Calculated properties

Task: estimate the r²SCAN+rVV10 result for Ba2FeSe3 [Pnma].
Answer: magnetization M 0.00 Bohr magnetons per atom

Q: What does DFT-r2SCAN give for Hf2Cu3Ag [P4mm]?
A: The magnetization M is 0.11 Bohr magnetons per atom.